DFT results

a-InGaZnO (In:Ga:Zn = 2:1:3), In atom (neighbours O at 2.11, 2.13, 2.18, 2.22, 2.27 and 2.36 Å; nearest metal In at 3.07 Å; 4.39 Å from the defect) at an O vacancy holding one H (charge 0; as H on metal; the missing O was bonded to 2 In, 1 Ga and 1 Zn; nearest metals In at 1.7 Å, In at 1.8 Å, Ga at 2.5 Å, Zn at 2.6 Å and Zn at 3.2 Å)
functional: HSE06 on r²SCAN geometries
remark: a learned potential made the glass; this form is never the stable one in HSE06
s-like net spin within the atom's PAW radius: -0.001 electrons
p-orbital spin population in the atom's PAW sphere: -0.001 electrons
d component of the site-projected spin magnetisation (PAW sphere): 0.000 electrons

a-InGaZnO (In:Ga:Zn = 1:1:2), O atom (neighbours Zn at 1.93 Å (which has 3 O), Zn at 1.97 Å (4 O), Zn at 1.98 Å (3 O), Zn at 2.07 Å (4 O); 6.03 Å from the defect) at an O vacancy holding one H (charge 0; as H on metal; the missing O was bonded to 1 In, 1 Ga and 2 Zn; nearest metals Zn at 1.9 Å, Ga at 2.0 Å, In at 2.1 Å, Zn at 2.3 Å and Zn at 3.4 Å)
functional: HSE06 on r²SCAN geometries
remark: a learned potential made the glass; it may ionize in a larger cell; this form is never the stable one in HSE06
s-like net spin within the atom's PAW radius: 0.006 electrons
p-orbital spin population in the atom's PAW sphere: 0.037 electrons

amorphous In-Zn-O with In:Zn = 1:3, Zn atom (neighbours O at 1.94, 1.98 and 2.04 Å; nearest metal Zn at 2.82 Å; 1.9 Å from the defect) with the most spin in its sphere at an O vacancy (charge +1; the missing O was bonded to 1 In and 3 Zn; nearest metals Zn at 1.9 Å, Zn at 1.9 Å, Zn at 2.5 Å, In at 2.6 Å and In at 3.3 Å)
functional: LAK on r²SCAN geometries
remark: a learned potential made the glass; it may ionize in a larger cell; this form is never the stable one in HSE06
s-like net spin within the atom's PAW radius: 0.055 electrons
p-orbital spin population in the atom's PAW sphere: 0.049 electrons
d component of the site-projected spin magnetisation (PAW sphere): 0.001 electrons

a-InGaZnO (In:Ga:Zn = 3:1:2), In atom (neighbours O at 2.15, 2.17, 2.17, 2.21, 2.24 and 2.31 Å; nearest metal Zn at 3.14 Å; 4.86 Å from the defect) at an O vacancy (charge +1; the missing O was bonded to 2 In and 1 Ga; nearest metals Ga at 1.7 Å, In at 2.2 Å, In at 2.4 Å, Ga at 3.2 Å and Zn at 3.4 Å)
functional: LAK on r²SCAN geometries
remark: a learned potential made the glass; it may ionize in a larger cell; this form is never the stable one in HSE06
s-like net spin within the atom's PAW radius: 0.002 electrons
p-orbital spin population in the atom's PAW sphere: 0.001 electrons
d component of the site-projected spin magnetisation (PAW sphere): 0.001 electrons

amorphous Ga-Zn-O with Ga:Zn = 1:5, O atom (neighbours Zn at 1.87 Å (which has 2 O), Zn at 2.01 Å (4 O), Zn at 2.05 Å (4 O), Zn at 2.12 Å (4 O); 3.01 Å from the defect) at an O vacancy (charge +1; the missing O was bonded to 4 Zn; nearest metals Zn at 1.7 Å, Zn at 1.9 Å, Zn at 2.1 Å, Zn at 2.5 Å and Zn at 3.4 Å)
functional: LAK on r²SCAN geometries
remark: a learned potential made the glass; this form is never the stable one in HSE06
s-like net spin within the atom's PAW radius: 0.002 electrons
p-orbital spin population in the atom's PAW sphere: 0.050 electrons

amorphous In-Zn-O with In:Zn = 1:5, Zn atom (neighbours O at 1.97, 1.98 and 1.98 Å; nearest metal Zn at 2.79 Å; 1.88 Å from the defect) at an O vacancy (charge +1; the missing O was bonded to 4 Zn; nearest metals Zn at 1.9 Å, Zn at 1.9 Å, Zn at 2.0 Å, Zn at 2.1 Å and Zn at 3.5 Å)
functional: LAK on r²SCAN geometries
remark: a learned potential made the glass; it may ionize in a larger cell; this form is never the stable one in HSE06
s-like net spin within the atom's PAW radius: 0.038 electrons
p-orbital spin population in the atom's PAW sphere: 0.035 electrons
d component of the site-projected spin magnetisation (PAW sphere): 0.006 electrons

melt-quenched amorphous InGaZnO4 (quench rate 3 K/ps), Ga atom (neighbours O at 1.87, 1.88 and 1.97 Å; nearest metal Zn at 3.06 Å; 1.84 Å from the defect) with the most spin in its sphere at an O vacancy (charge +1; the missing O was bonded to 1 In, 1 Ga and 2 Zn; nearest metals Ga at 1.8 Å, Zn at 1.9 Å, In at 2.5 Å, Zn at 2.8 Å and Ga at 3.6 Å)
functional: LAK on r²SCAN geometries
remark: a learned potential made the glass; it may ionize in a larger cell; this form is never the stable one in HSE06
s-like net spin within the atom's PAW radius: 0.127 electrons
p-orbital spin population in the atom's PAW sphere: 0.084 electrons
d component of the site-projected spin magnetisation (PAW sphere): 0.006 electrons

a-InGaZnO (In:Ga:Zn = 1:2:1), O atom (neighbours Ga at 1.86 Å (which has 4 O), Ga at 1.88 Å (4 O), Zn at 2.11 Å (4 O); 2.43 Å from the defect) at interstitial H (charge 0; as H on metal; nearest metals Zn at 1.8 Å, Ga at 2.5 Å, Ga at 2.9 Å, Ga at 3.0 Å and Ga at 3.1 Å)
functional: r2SCAN meta-GGA
remark: a learned potential made the glass; this form is never the stable one in HSE06
s-like net spin within the atom's PAW radius: 0.005 electrons
p-orbital spin population in the atom's PAW sphere: 0.064 electrons

amorphous In-Ga-O with In:Ga = 1:1, In atom (neighbours O at 2.04, 2.05 and 2.11 Å; nearest metal Ga at 3.02 Å; 1.97 Å from the defect) at an O vacancy holding one H (charge 0; as H on metal; the missing O was bonded to 3 Ga; nearest metals Ga at 1.8 Å, In at 2.0 Å, Ga at 2.7 Å, Ga at 3.3 Å and Ga at 3.4 Å)
functional: HSE06 on r²SCAN geometries
remark: a learned potential made the glass; this form is never the stable one in HSE06
s-like net spin within the atom's PAW radius: 0.032 electrons
p-orbital spin population in the atom's PAW sphere: 0.059 electrons
d component of the site-projected spin magnetisation (PAW sphere): 0.017 electrons

Ga2O3 (amorphous), O atom (neighbours Ga at 1.82 Å (which has 4 O), Ga at 1.82 Å (4 O); H at 1.94 Å; 1.94 Å from the defect) with the most spin in its sphere at interstitial H (charge 0; as H on metal; nearest metals Ga at 1.8 Å, Ga at 2.5 Å, Ga at 2.5 Å, Ga at 2.8 Å and Ga at 3.0 Å)
functional: LAK on r²SCAN geometries
remark: a learned potential made the glass; this form is never the stable one in HSE06
s-like net spin within the atom's PAW radius: 0.010 electrons
p-orbital spin population in the atom's PAW sphere: 0.322 electrons

amorphous In-Ga-Zn oxide (In:Ga:Zn = 1:3:6), Zn atom (neighbours O at 1.94, 1.94, 2.02 and 2.27 Å; nearest metal Ga at 3.01 Å; 4.87 Å from the defect) at an O vacancy (charge +1; the missing O was bonded to 1 Ga and 2 Zn; nearest metals Zn at 1.6 Å, Ga at 1.8 Å, Zn at 2.4 Å, Zn at 2.6 Å and Ga at 2.8 Å)
functional: LAK on r²SCAN geometries
remark: a learned potential made the glass; this form is never the stable one in HSE06
s-like net spin within the atom's PAW radius: 0.002 electrons
p-orbital spin population in the atom's PAW sphere: 0.002 electrons
d component of the site-projected spin magnetisation (PAW sphere): 0.003 electrons

amorphous In-Zn-O with In:Zn = 1:2, O atom (neighbours Zn at 1.95 Å (which has 4 O), Zn at 2.03 Å (5 O), In at 2.11 Å (4 O), In at 2.23 Å (6 O); 3.04 Å from the defect) at an O vacancy (charge +1; the missing O was bonded to 2 In and 2 Zn; nearest metals In at 2.0 Å, Zn at 2.3 Å, Zn at 2.5 Å, In at 2.7 Å and Zn at 3.2 Å)
functional: r2SCAN meta-GGA
remark: a learned potential made the glass; it may ionize in a larger cell; this form is never the stable one in HSE06
s-like net spin within the atom's PAW radius: 0.006 electrons
p-orbital spin population in the atom's PAW sphere: 0.055 electrons

amorphous In-Ga-Zn oxide (In:Ga:Zn = 5:1:6), In atom (neighbours O at 2.09, 2.24, 2.26, 2.31 and 2.36 Å; nearest metal In at 3.26 Å; 2.0 Å from the defect) with the most spin in its sphere at an O vacancy (charge +1; the missing O was bonded to 2 In and 2 Zn; nearest metals In at 2.0 Å, Zn at 2.0 Å, In at 2.5 Å, Zn at 2.7 Å and Zn at 3.1 Å)
functional: HSE06 on r²SCAN geometries
remark: a learned potential made the glass; it may ionize in a larger cell; this form is never the stable one in HSE06
s-like net spin within the atom's PAW radius: 0.116 electrons
p-orbital spin population in the atom's PAW sphere: 0.045 electrons
d component of the site-projected spin magnetisation (PAW sphere): 0.004 electrons

amorphous Ga-Zn-O with Ga:Zn = 5:1, H atom (neighbours Ga at 1.59 Å (which has 3 O), Ga at 1.90 Å (5 O); nearest O at 2.58 and 2.66 Å) at an O vacancy holding one H (charge 0; as H on metal; the missing O was bonded to 3 Ga; nearest metals Ga at 1.8 Å, Ga at 2.0 Å, Ga at 2.1 Å, Ga at 3.2 Å and Ga at 3.4 Å)
functional: HSE06 on r²SCAN geometries
remark: a learned potential made the glass; it may ionize in a larger cell; this form is never the stable one in HSE06
s-like net spin within the atom's PAW radius: 0.008 electrons

amorphous In-Ga-O with In:Ga = 1:2, O atom (neighbours Ga at 1.85 Å (which has 4 O), Ga at 1.88 Å (4 O), In at 2.09 Å (5 O); 2.36 Å from the defect) at interstitial H (charge 0; as H on metal; nearest metals Ga at 2.0 Å, Ga at 2.7 Å, Ga at 2.8 Å, Ga at 3.0 Å and Ga at 3.1 Å)
functional: HSE06 on r²SCAN geometries
remark: a learned potential made the glass; this form is never the stable one in HSE06
s-like net spin within the atom's PAW radius: 0.005 electrons
p-orbital spin population in the atom's PAW sphere: 0.038 electrons

a-InGaZnO (In:Ga:Zn = 2:1:1), In atom (neighbours O at 2.06, 2.09, 2.15, 2.22 and 2.57 Å; nearest metal Ga at 3.23 Å; 4.42 Å from the defect) at an O vacancy (charge +1; the missing O was bonded to 3 In and 1 Zn; nearest metals In at 2.0 Å, Zn at 2.1 Å, In at 2.3 Å, In at 2.3 Å and In at 3.7 Å)
functional: r2SCAN meta-GGA
remark: a learned potential made the glass; it may ionize in a larger cell; this form is never the stable one in HSE06
s-like net spin within the atom's PAW radius: 0.012 electrons
p-orbital spin population in the atom's PAW sphere: 0.006 electrons
d component of the site-projected spin magnetisation (PAW sphere): 0.000 electrons